Simulation summary

Ti2CrO5 in P-1
functional: Boltzmann equation in r²SCAN+U
remark: without scattering by spins
lattice thermal conductivity anisotropy κ_max/κ_min at 600 K (r2SCAN+U, BTE): 1.19
r2SCAN+U BTE phonon thermal conductivity κph in the direction of poorest heat conduction at 600 K: 6.19 W/m-K
mean phonon thermal conductivity κph at 600 K calculated using r2SCAN with a Hubbard U correction: 6.71 W/m-K

VP2O7 in C2/c
functional: Boltzmann equation in r²SCAN+U
remark: without scattering by spins
lattice thermal conductivity anisotropy κ_max/κ_min at 600 K (r2SCAN+U, BTE): 1.28
r2SCAN+U BTE phonon thermal conductivity κph in the direction of poorest heat conduction at 600 K: 3.58 W/m-K
mean phonon thermal conductivity κph at 600 K calculated using r2SCAN with a Hubbard U correction: 3.93 W/m-K

HoFeO3 in Pnma
functional: Boltzmann equation in r²SCAN+U
remark: without scattering by spins
lattice thermal conductivity anisotropy κ_max/κ_min at 600 K (r2SCAN+U, BTE): 1.10
r2SCAN+U BTE phonon thermal conductivity κph in the direction of poorest heat conduction at 600 K: 2.66 W/m-K
mean phonon thermal conductivity κph at 600 K calculated using r2SCAN with a Hubbard U correction: 2.80 W/m-K